Computed values

| Crystal | Space group | Method | Result |
|---|---|---|---|
| PtGeF6 | C2/m | r²SCAN+rVV10 | ⟨q_Bader⟩(Pt) 1.21 e; ⟨q_Bader⟩(Ge) 2.78 e; ⟨q_Bader⟩(F) -0.67 e |
| strontium platinum aluminum silicide (SrPt2AlSi) | I-4m2 | DFT-r2SCAN | magnitude of e²qQ/h at the Al site 1.72 MHz; maximum aluminum nuclear quadrupole resonance (NQR) frequency 0.517 MHz; Si-site V_zz -1.43 ×10²¹ V/m²; η_Q(Si) 0.00 |
| Y2Pd2Cu15 intermetallic | R-3m | DFT-r2SCAN | mean Bader atomic volume of yttrium 14.9 Å3; mean Bader atomic volume of palladium 16.6 Å3; mean Bader atomic volume of copper 13.2 Å3 |
| CaCuAuSi2 | I-4m2 | DFT-r2SCAN | shortest Si–Si bond length 2.33 Å; Au–Si nearest-neighbor distance 2.48 Å; Cu–Si nearest-neighbor distance 2.48 Å; Ca–Si nearest-neighbor distance 3.16 Å |
| Nb2PdAu intermetallic | P4/mmm | DFT-r2SCAN | mean Bader atomic volume of niobium 14.5 Å3; mean Bader atomic volume of palladium 17.4 Å3; mean Bader atomic volume of gold 20.1 Å3 |
| YIrC2 | Amm2 | DFT-r2SCAN | interband ε_2 at 0.5 eV 3.9; interband ε_2 at 0.75 eV 11; interband ε_2 at 1 eV 16; interband ε_2 at 1.25 eV 9.5; interband ε_2 at 1.5 eV 8.0; interband ε_2 at 2 eV 12 |
| Pd5Pt6Ag intermetallic | Immm | DFT-r2SCAN | computed band-gap energy 0.00 eV |
| Np2Cl8F | P-1 | r²SCAN+rVV10 | Np-projected spin moment magnitude from a calculation with spin-orbit coupling 2.21 μB; total spin magnetic moment with spin-orbit coupling 4.71 μB per formula unit |